{"compound": "Rb4CuAgP2", "space_group": "#12", "method": "r2SCAN+rVV10", "formation energy [eV/atom]": -0.40}
{"compound": "LaZr9O20", "space_group": "P1", "method": "r2SCAN", "formation energy [eV/atom]": -3.61}
{"compound": "Cs2CoBr4Cl2", "space_group": "#71", "method": "r2SCAN+U+rVV10", "formation energy [eV/atom]": -1.20}
{"compound": "PbBi2Fe2TiO9", "space_group": "Cmm2", "method": "r2SCAN+U", "formation energy [eV/atom]": -1.86}
{"compound": "CaMg4Ge3", "space_group": "#123", "method": "r2SCAN", "formation energy [eV/atom]": -0.42}
{"compound": "CoPdGe2", "space_group": "Pmc21", "method": "r2SCAN", "formation energy [eV/atom]": -0.25}
{"compound": "Y10FeAl3", "space_group": "#194", "method": "r2SCAN", "formation energy [eV/atom]": -0.18}
{"compound": "Cu5Zn2Al", "space_group": "#139", "method": "r2SCAN", "formation energy [eV/atom]": -0.15}
{"compound": "BaSc2Se4", "space_group": "#63", "method": "r2SCAN+rVV10", "formation energy [eV/atom]": -2.10}
{"compound": "MgGa2VO6", "space_group": "P1", "method": "r2SCAN+U", "formation energy [eV/atom]": -2.41}
{"compound": "TaNi4Pt", "space_group": "#216", "method": "r2SCAN", "formation energy [eV/atom]": -0.39}
{"compound": "YMn3Si2", "space_group": "#191", "method": "r2SCAN", "formation energy [eV/atom]": -0.48}
{"compound": "ScNiGa4", "space_group": "#63", "method": "r2SCAN", "formation energy [eV/atom]": -0.49}
{"compound": "RbPu2Br6", "space_group": "#162", "method": "r2SCAN+rVV10", "formation energy [eV/atom]": -1.93}
{"compound": "Ti4Cu2In5", "space_group": "P2/m", "method": "r2SCAN", "formation energy [eV/atom]": -0.20}
{"compound": "NbW3", "space_group": "#123", "method": "r2SCAN", "formation energy [eV/atom]": -0.05}
{"compound": "ordered Rb0.375K0.5Li0.125Cl", "space_group": "#12", "method": "r2SCAN+rVV10", "formation energy [eV/atom]": -2.21}
{"compound": "K4PdPu3O12", "space_group": "#229", "method": "r2SCAN+U", "formation energy [eV/atom]": -2.29}
{"compound": "LaY2GaN", "space_group": "P4/mmm", "method": "r2SCAN", "formation energy [eV/atom]": -1.02}
{"compound": "Li3Ti3VO8", "space_group": "#12", "method": "r2SCAN+U", "formation energy [eV/atom]": -2.83}
{"compound": "LiTaS3", "space_group": "#12", "method": "r2SCAN", "formation energy [eV/atom]": -1.21}
{"compound": "FeAsS", "space_group": "Pmn21", "method": "r2SCAN", "formation energy [eV/atom]": -0.35}
{"compound": "ScMg3Zn4", "space_group": "#139", "method": "r2SCAN", "formation energy [eV/atom]": -0.18}
{"compound": "C9H9NO5S", "space_group": "P-1", "method": "r2SCAN+rVV10", "formation energy [eV/atom]": -0.44}